DFT results

formula; symmetry; method; width of the energy range where the principal components of Re ε differ in sign [eV]; mean imaginary part of the interband dielectric function from 800 to 2500 nm
GdMgPd; P-62m; r2SCAN; 0.00; 40
Mg5In6Sn; Immm; r2SCAN; 0.00; 74
Ca3Au8Sb; R3m; r2SCAN; 0.00; 52
LaNi2Zn2; I4/mmm; r2SCAN; 0.00; 39
ordered CaMgGe0.5Si0.5; P-6m2; r2SCAN; 0.00; 2.6
ordered ScMg0.5Zn2.5; Amm2; r2SCAN; 0.00; 38
Zr4C2SbTe; P-6m2; r2SCAN; 0.00; 34
Mg2Al3; R-3m; r2SCAN; 0.00; 82